Calculated properties

bare Ru(0001) surface, P atom (bonded to 3 Ru of the surface) of reacted PH3 (split into P (on Ru) and 3 × H (on Ru)), θ = 0.99 nm⁻² | RPBE ΔSCF on r2SCAN+rVV10 geometries (remark: not checked against measurements; other products may be lower) | P 2p3/2 binding energy shift relative to P bonded to 3 H in gas-phase PH3, with the work function of the adsorbate-free surface added -3.89 eV
H interstitial in 10:1:1 (In:Ga:Zn) amorphous In-Ga-Zn oxide, model 4 (177 atoms/cell) | HSE06 + transition-state theory with r2SCAN prefactors (remark: a learned potential made the glass; the activation energy is too high, to judge by measurements) | log₁₀ D_q (cm² s⁻¹), q = +1, at 100 °C -21.5 | log₁₀ D_q (cm² s⁻¹), q = +1, at 200 °C -17.5 | log₁₀ D_q (cm² s⁻¹), q = +1, at 300 °C -14.8 | log₁₀ D_q (cm² s⁻¹), q = +1, at 400 °C -12.9
H-terminated GaN(0001)-(2×2) with N adatoms, reaction H(g) + H* → H2(g) (abstraction by a radical) at a surface N adatom, A = 1.05 nm² per surface cell | HSE06-D3(BJ)//r2SCAN+rVV10 (remark: not checked against measurements) | E_ads of the unreacted molecule (negative = bound) 0.01 eV | reaction energy ΔE, separated reactants → separated products 0.43 eV | energy of reaction from isolated reactants to adsorbed products, before any product desorbs 0.36 eV | desorption energy of the volatile product 0.07 eV
Ge, K diffusing interstitially, path: the lowest for long-range travel, charge +1 | r²SCAN (remark: this method missed its lab check) | activation volume for migration (positive when the barrier increases with pressure) 4.5 Å³ | strain derivative of the migration barrier for biaxial strain in the (001) plane (tensile positive) -26 meV/% | min. dE_m/dε over orientations (uniaxial stress ∥ [110], tensile ε > 0) -75 meV/% | (∂E_m/∂ε)_max over orientations, uniaxial stress along [110], tension positive 49 meV/%
gas-phase dissociative ionization e⁻ + BH3(SMe2) → BH2(SMe2)⁺ + H + 2 e⁻ | CCSD(T)//ωB97X-D3(BJ) (remark: not checked against measurements) | reaction threshold energy from thermochemistry at 0 K 9.88 eV
amorphous InGaZnO4 of low density (5.24 g/cm³), O atom (bonded to 1 In and 2 Zn at 1.90 to 2.01 Å), defect-free, quenched sample 6 | LAK on r2SCAN geometries (remark: such values missed their lab check; a learned potential made the glass) | C_Q(¹⁷O) 5.21 MHz
the gas-phase dissociative ionization e⁻ + SnHMe → SnMe⁺ + H + 2 e⁻ | CCSD(T)//ωB97X-D3(BJ) (remark: not checked against measurements) | reaction threshold energy from thermochemistry at 0 K 9.38 eV
In-Ga-Zn oxide (amorphous, 1:1:2 metal atomic ratio), O vacancy (charge +1; the missing O was bonded to 1 In, 1 Ga and 2 Zn; nearest metals Zn at 1.8 Å, Zn at 2.1 Å, In at 2.1 Å, Ga at 2.4 Å and Zn at 3.5 Å) | HSE06 (remark: not checked against measurements; a learned potential made the glass; it may ionize in a larger cell) | energy relative to the average of the two neighboring charge states (positive if this form is never stable) 0.91 eV
cubic SrPd3O4 in Pm-3n, r²SCAN geometry | LAK + Boltzmann transport with a constant mean free path (remark: the same calculation in r2SCAN missed its lab check; it has a gap, or nearly one, in some functional, so may be no metal) | normal Hall coefficient at 295 K (low field, negative for n-type conduction) 23.1 ×10⁻¹⁰ m³/C
non-crystalline Ga2O3, O atom (bonded to 3 Ga; 3.08 Å from the defect) at interstitial H (charge -1; as a hydroxyl; nearest metals Ga at 2.4 Å, Ga at 2.4 Å, Ga at 2.5 Å, Ga at 2.8 Å and Ga at 3.2 Å) | HSE06 on r2SCAN geometries (remark: such values missed their lab check; a learned potential made the glass; metals trap two of the electrons, and in HSE06 such forms are almost never as stable as charge +1; includes a lasting rearrangement of the glass) | C_Q(¹⁷O) 5.20 MHz
ZrSi2 in Cmcm, Pt on Si's site, the 4c Si site whose nearest neighbor is Si at 2.39 Å | RPBE + defect scattering theory (remark: not checked against measurements; may not be converged with the cell's size) | isotropic average of the dilute-limit defect resistivity per at.% 35.1 μΩ cm per at.%
the gas-phase silylation Rh(acac)(cod) + Si2H6 → Rh(SiH3)(cod) + SiH3OC(CH3)(CHC(CH3)(O)), acac: acetylacetonate, cod: 1,5-cyclooctadiene | ωB97X-D3(BJ) | newly formed Rh–Si bond distance in product 1 2.33 Å | Rh-Si Mayer BO (bond formed, product 1) 0.93 | Hirshfeld partial charge on the Rh atom of the first product 0.24 e
Si–Br bond cleavage in SiH3-Br by F⁻ in aqueous solution, with 3 extra explicit water molecules and 1 M etchant, via an associative route | ωB97M-V/C-PCM//B3LYP-D4 (remark: this method missed its lab check; the change with temperature is unreliable; rough, as its top isn't a saddle) | log₁₀(k_TST/s⁻¹) per bond (80 °C, [etchant] = 1 M) 6.7
bare Mo(110), surface Mo atom (bonded to 10 Mo, and to 2 C of the adsorbate; 0.2 Å above the adsorbate-free surface's top heavy atom; one of 2 alike) beside intact adsorbed tricarbonyl(1,3-cyclohexadiene)ruthenium, coverage 0.89 per nm² | RPBE ΔSCF on r2SCAN+rVV10 geometries (remark: its lab check passed, but had no case like this) | Mo 3d5/2 core-level binding energy relative to E_F (calibrated against one experimental peak) 227.88 eV | Mo 3d5/2 BE shift from the substrate signal -0.02 eV
manganese-doped Hf0.5Zr0.5O2 in the polar Pca2_1 phase, Mn on 3.12% of cation sites with compensating V_O on 1.56% of O sites, 0 GPa, Zr16Hf15MnO63 quasirandom supercell, single configuration, single domain, 1-axis on the long axis, 3-axis on the polarization vector as defined from cubic fluorite | LDA (remark: not checked against measurements) | stress-form piezoelectric constant (e33) -1.48 C/m2 | stress-form piezoelectric constant (e31) -1.08 C/m2 | stress-form piezoelectric constant (e32) -1.50 C/m2 | stress-form piezoelectric constant (e15) -0.14 C/m2 | stress-form piezoelectric constant (e24) 0.73 C/m2
clean AlN(10-10) surface, ordered monolayer of the thiol C12H26S (R-SH → RS* + H*, R = dodecyl, H* on a surface anion), packing density 2.59 molecules/nm², 2 per supercell | optB88-vdW on rev-vdW-DF2 geometries (remark: this kind of calculation missed its lab check; such changes were mostly too negative) | change in work function after coating, taken as the vacuum-level step with band bending neglected -0.69 eV